Task: estimate the rev-vdW-DF2 result for TaTe5 [Cmcm].
Answer: net magnetic moment μ 0.00 Bohr magnetons per atom

Task: estimate the r2SCAN result for Hf2NbMn3 [P63/mmc].
Answer: net magnetic moment μ 0.00 Bohr magnetons per atom